Computed values

PBE run on B2 TiZn (Pm-3m), (110) surface, 6.6 Å film finished: vacuum work function = 4.35 eV
PBEsol run on AgCu, film with its surfaces parallel to the (001) planes, t ≈ 9 Å, outermost Ag atoms replaced with In finished: vacuum work function = 4.27 eV
PBEsol run on Ta2CS2, sheet finished: vacuum work function = 5.51 eV
PBEsol run on SnCuO₂ (P4/nmm), (100) facet, 3.8 Å slab finished: vacuum work function = 4.48 eV
PBE run on BiSbSTe₂, As_Te (next to 3 Sb) in a sheet, doped with 25% arsenic (remark: doubtful: the k-mesh, or the interpolation on it, may be too coarse) finished: vacuum work function = 5.04 eV
PBEsol run on AuNiPdSn (P3m1), (11-20) facet, 8.0 Å slab finished: vacuum work function = 4.71 eV
PBE run on MnPdGe (P-62m), (10-10) surface, 4.0 Å film finished: vacuum work function = 4.42 eV
PBE run on NiSi (Pmmn), (010) surface, 11.5 Å film finished: vacuum work function = 4.89 eV; vs expt.: NiSi (Pnma): work function = 4.84 eV
PBE run on C54 titanium disilicide, (010) facet, 8.2 Å slab finished: vacuum work function = 4.49 eV; vs expt.: TiSi2 (Fddd): work function = 4 eV
PBEsol run on ordered TiGe₀.₅Si₁.₅ (P2/c), (001) facet, 4.3 Å slab finished: vacuum work function = 4.02 eV
SCAN run on B20 CoSi (P213), (001) surface, 8.9 Å film finished: vacuum work function = 4.56 eV; vs expt.: CoSi (P213): work function = 4.87 eV (polycrystal)
PBE run on MoAg (P21/m), (010) surface, 12.3 Å film finished: vacuum work function = 4.49 eV